DFT results

## Sr2Fe2OS2F2 [I4/mmm], Vac_S×, 36-atom cell
GGA-PBEsol results
remark: doubtful
net spin magnetic moment per cell: 25.97 μ_B

## CaCdPH [P63mc], neutral Cd vacancy, 32-atom cell
r²SCAN+D3(BJ)-ATM results
remark: doubtful: the moment doesn't fit the electron count, so bands are partly filled on this k-mesh
net spin magnetic moment per cell: 1.452 μ_B
largest local spin magnetic moment μ_spin: 0.277 μ_B

## scheelite-type ZrGeO4, Fe_Ge, 1 in 8
r²SCAN+rVV10 results
net spin magnetic moment per cell: 4 μ_B
largest local spin magnetic moment μ_spin: 3.121 μ_B

## α-PbO2-type CaCl2, Na_Ca, 1 in 8
r²SCANh results
net spin magnetic moment per cell: 1 μ_B

## AgCu2PS4 [Pmn2_1], Pd_Cu, 25% Pd
HLE17 results
net spin magnetic moment per cell: 1.001 μ_B
largest local spin magnetic moment μ_spin: 0.464 μ_B

## ZnN6 [C2], neutral N vacancy (site 6 of 8), 42-atom cell
LDA results
net spin magnetic moment per cell: 1 μ_B
largest local spin magnetic moment μ_spin: 0.415 μ_B

## Li3BiO4 [P2/c], F_O (6-fold site), 4.17% F
GGA-PBEsol results
net spin magnetic moment per cell: 0.984 μ_B
largest local spin magnetic moment μ_spin: 0.202 μ_B

## Th3N4 [R-3m], N_i×, 28-atom cell
r²SCAN+rVV10 results
net spin magnetic moment per cell: 1 μ_B
largest local spin magnetic moment μ_spin: 0.186 μ_B

## YGaAl2N4 [Pm], Vac_N× (next to 3 Al), 32-atom cell
GGA-PBEsol results
net spin magnetic moment per cell: 1 μ_B
largest local spin magnetic moment μ_spin: 0.066 μ_B

## LaCoN3 [C2/m], F_i×, 30-atom cell
MS1 results
net spin magnetic moment per cell: 0.999 μ_B
largest local spin magnetic moment μ_spin: 0.255 μ_B

## AgPS4 [P-1], Ge_P, 1 in 6
mBEEF results
remark: doubtful: the moment doesn't fit the electron count, so bands are partly filled on this k-mesh
net spin magnetic moment per cell: 0.750 μ_B
largest local spin magnetic moment μ_spin: 0.130 μ_B

## Y2CuS2Te2O14 [P-1], Se_S, 1 in 6
GGA-PBEsol results
remark: doubtful: two programs disagree under PBEsol
net spin magnetic moment per cell: 3 μ_B